DFT results

* Al4Te3SeAt4 (P1): HSE06+D3(BJ) calculated bandgap energy 1.88 eV
* HfTiSe4 (P2/m), -1% biaxial strain in the (100) plane: optB88-vdW V/N 23.9 Å³ per atom
* Al5N3O3 (Pmm2): SCAN E_form -2.37 eV atom⁻¹
* Ni2Ga2Pb (P-3m1): PET-OMat-S (machine-learned potential) (remark: without LO-TO splitting) highest phonon wavenumber at q = 0 (without LO–TO splitting) 254 1/cm
* GaBNP (P3m1), -1.2% biaxial strain in the (0001) plane: optB88-vdW harmonic average of the effective mass of holes over crystal directions 0.406 m₀
* CaZnGe (P63mc), at 0.5 GPa: LDA V/N 19.3 Å³ per atom
* monoclinic InSe (C2/m), +1.12% shear strain between [010] and [100]: r2SCAN50 calculated bandgap energy 3.76 eV [measured: unstrained InSe (phase not stated): band gap = 1.26 eV]
* AlB2P2Sb (P3m1): HSE calculated minimum direct energy gap 1.326 eV, harmonic average of the effective mass of holes over crystal directions 0.281 m₀
* PtSeO4 (I-4): r²SCAN unit cell dimension a 6.169 Å, c 4.258 Å
* MgTiCuZn (F-43m), +1% biaxial strain in the (110) plane: HSE lowest q = 0 optical phonon frequency ν_opt (minus sign if imaginary) 118.6 1/cm
* Sc4CSe3 (Cmmm): r²SCAN calculated bandgap energy 0.00 eV
* Ag2Cu2TiS4 (I-42m): evGW0@r2SCAN calculated minimum direct energy gap 2.287 eV